We ran r2SCAN meta-GGA on Zn at the Σ3 symmetric tilt boundary with (112) boundary plane and [1-10] tilt axis in fcc Cu (replacing Cu at the most compressed boundary site, coverage of one solute atom per 0.63 nm²) (remark: this method missed its lab check) and found that its impurity segregation energy with respect to the substitutional position in bulk Cu (negative = attractive) is 0.04 eV.